Simulation summary

PBE0-D3(BJ)//ωB97X-D3(BJ) predicts that the gas-phase dissociative electron attachment e⁻ + AsHMe2 → AsMe2 + H⁻ (remark: not checked against measurements) has a thermochemical threshold at 0 K of 2.37 eV.

CCSD(T)//ωB97X-D3(BJ) gives the capture of a free electron by vapor-phase Mo(CO)(PF3) with dissociation to Mo(CO)⁻ + PF3 (remark: not checked against measurements; some of this molecule's thresholds have a large triples correction; a ground state's spin is unsure) a thermochemical threshold at 0 K of 0.57 eV.

ωB97M-V//ωB97X-D3(BJ) predicts that the capture of a free electron by vapor-phase SiH(NSi2H6) with dissociation to SiH⁻ + NSi2H6 (remark: not checked against measurements) has a thermochemical threshold at 0 K of 3.55 eV.

ωB97M-V//ωB97X-D3(BJ) predicts that the gas-phase dissociative electron attachment e⁻ + TaCl5(NCMe) → TaCl5⁻ + MeCN (NCMe: acetonitrile) (remark: not checked against measurements) has a thermochemical threshold at 0 K of -1.88 eV.

ωB97M-V//ωB97X-D3(BJ) predicts that the reaction CH2FCF3(g) + e⁻ → CF3CH2⁺(g, rearranged) + F⁻(g) + e⁻ (parent molecule: 1,1,1,2-tetrafluoroethane) (remark: not checked against measurements) has a thermochemical threshold at 0 K of 10.25 eV.

r2SCAN-D4//ωB97X-D3(BJ) predicts that F⁻ production by DEA to gas-phase InHF2 with InHF as the neutral fragment (remark: not checked against measurements) has a thermochemical threshold at 0 K of 1.41 eV.

r2SCAN-D4//ωB97X-D3(BJ) gives the gas-phase dissociative ionization e⁻ + AlH(tBu) → AlH⁺ + tBu + 2 e⁻ (remark: not checked against measurements) a thermochemical threshold at 0 K of 9.48 eV.

PBE0-D3(BJ)//ωB97X-D3(BJ) gives electron-attachment-induced ligand dissociation of gaseous HfCl4(py) into HfCl4⁻ and py (py: pyridine) (remark: not checked against measurements) a thermochemical threshold at 0 K of -0.14 eV.

B2GP-PLYP-D3(BJ)//ωB97X-D3(BJ) gives the gas-phase dissociative ionization e⁻ + Ta(NtBu)(NMe2)3 → Ta(NMe2)3⁺ + NtBu + 2 e⁻ (remark: not checked against measurements) a thermochemical threshold at 0 K of 11.30 eV.

B2GP-PLYP-D3(BJ)//ωB97X-D3(BJ) gives the gas-phase dissociative electron attachment e⁻ + ScH(OMe)2 → Sc(OMe)2⁻ + H (remark: not checked against measurements) a thermochemical threshold at 0 K of 2.36 eV.

ωB97M-V//ωB97X-D3(BJ) gives the gas-phase dissociative electron attachment e⁻ + AsCl2(NHMe) → AsCl(NHMe)⁻ + Cl (remark: not checked against measurements) a thermochemical threshold at 0 K of 1.93 eV.

B2GP-PLYP-D3(BJ)//ωB97X-D3(BJ) predicts that the OH⁺ + Mn(OH) + 2e⁻ fragmentation channel of gas-phase Mn(OH)2 under electron impact (remark: not checked against measurements) has a thermochemical threshold at 0 K of 17.29 eV.

PBE0-D3(BJ)//ωB97X-D3(BJ) gives F⁻ production by DEA to gas-phase InF3(CO) with InF2(CO) as the neutral fragment (remark: not checked against measurements) a thermochemical threshold at 0 K of 1.21 eV.

r2SCAN-D4//ωB97X-D3(BJ) gives the gas-phase ion-pair dissociation e⁻ + SnClBr → SnBr⁺ + Cl⁻ + e⁻ (remark: not checked against measurements) a thermochemical threshold at 0 K of 7.52 eV.

CCSD(T)//ωB97X-D3(BJ) predicts that the gas-phase ion-pair formation e⁻ + GeBr2I2 → GeBrI2⁺ + Br⁻ + e⁻ (remark: not checked against measurements) has a thermochemical threshold at 0 K of 7.40 eV.

CCSD(T)//ωB97X-D3(BJ) predicts that the gas-phase dissociative ionization e⁻ + HfCpCl → HfCl + Cp⁺ + 2 e⁻ (remark: not checked against measurements; a ground state's spin is unsure) has a thermochemical threshold at 0 K of 12.97 eV.

ωB97M-V//ωB97X-D3(BJ) predicts that the gas-phase dissociative electron attachment e⁻ + CoOCl → CoO⁻ + Cl (remark: not checked against measurements; a ground state's spin is unsure) has a thermochemical threshold at 0 K of 2.44 eV.

PBE0-D3(BJ)//ωB97X-D3(BJ) gives the gas-phase dissociative ionization e⁻ + BMe(NH2)2 → BMe(NH2) + NH2⁺ + 2 e⁻ (remark: not checked against measurements) a thermochemical threshold at 0 K of 16.40 eV.

ωB97M-V//ωB97X-D3(BJ) gives the gas-phase ion-pair dissociation e⁻ + BCl2I → BCl2⁺ + I⁻ + e⁻ (remark: not checked against measurements) a thermochemical threshold at 0 K of 7.69 eV.

PBE0-D3(BJ)//ωB97X-D3(BJ) gives the gas-phase dissociative ionization e⁻ + i-C3F7I → CF3CFICF2 + F⁺ + 2 e⁻ (parent molecule: heptafluoro-2-iodopropane) a thermochemical threshold at 0 K of 22.39 eV.

r2SCAN-D4//ωB97X-D3(BJ) predicts that the gas-phase ion-pair formation e⁻ + disilazane → SiH3NHSiH2⁺ + H⁻ + e⁻ (remark: not checked against measurements) has a thermochemical threshold at 0 K of 9.76 eV.

r2SCAN-D4//ωB97X-D3(BJ) predicts that the gas-phase dissociative ionization e⁻ + Rh(EtCp)(C2H4) → Rh(EtCp)⁺ + C2H4 + 2 e⁻ (remark: not checked against measurements) has a thermochemical threshold at 0 K of 8.33 eV.

ωB97M-V//ωB97X-D3(BJ) predicts that the gas-phase dissociative ionization e⁻ + BMe(NEt2) → BMe⁺ + NEt2 + 2 e⁻ (remark: not checked against measurements) has a thermochemical threshold at 0 K of 12.76 eV.

r2SCAN-D4//ωB97X-D3(BJ) predicts that the gas-phase dissociative ionization e⁻ + Rh(hfac)(CO) → Rh(hfac)⁺ + CO + 2 e⁻ (hfac: hexafluoroacetylacetonato) (remark: not checked against measurements) has a thermochemical threshold at 0 K of 10.39 eV.

ωB97M-V//ωB97X-D3(BJ) gives H⁻ production by DEA to gas-phase GaH(NH2)2 with Ga(NH2)2 as the neutral fragment (remark: not checked against measurements) a thermochemical threshold at 0 K of 2.79 eV.

B2GP-PLYP-D3(BJ)//ωB97X-D3(BJ) predicts that the gas-phase dissociative ionization e⁻ + ZrMe4 → ZrMe3 + CH3⁺ + 2 e⁻ (remark: not checked against measurements) has a thermochemical threshold at 0 K of 12.96 eV.

ωB97M-V//ωB97X-D3(BJ) predicts that the gas-phase ion-pair formation e⁻ + CHCl=CHCl → CHCl⁺ + CHCl⁻ + e⁻ (parent molecule: (Z)-1,2-dichloroethylene) (remark: not checked against measurements) has a thermochemical threshold at 0 K of 14.46 eV.

ωB97M-V//ωB97X-D3(BJ) gives the gas-phase dissociative ionization e⁻ + AsH2(OSiMe3) → AsH(OSiMe3)⁺ + H + 2 e⁻ (remark: not checked against measurements) a thermochemical threshold at 0 K of 10.51 eV.

ωB97M-V//ωB97X-D3(BJ) gives free-electron attachment to gas-phase V(SH) producing the atomic vanadium anion and neutral SH (remark: not checked against measurements) a thermochemical threshold at 0 K of 2.68 eV.

r2SCAN-D4//ωB97X-D3(BJ) gives the gas-phase dissociative ionization e⁻ + SbH2(SMe) → SbH2⁺ + SMe + 2 e⁻ (remark: not checked against measurements) a thermochemical threshold at 0 K of 11.15 eV.

CCSD(T)//ωB97X-D3(BJ) predicts that free-electron attachment to gas-phase Rh(SiH3) producing the atomic rhodium anion and neutral SiH3 (remark: not checked against measurements; an atom's spin-orbit lowering may be too small) has a thermochemical threshold at 0 K of 1.71 eV.

PBE0-D3(BJ)//ωB97X-D3(BJ) gives the gas-phase dissociative electron attachment e⁻ + HfI(NMe2) → HfI + NMe2⁻ (remark: not checked against measurements) a thermochemical threshold at 0 K of 3.74 eV.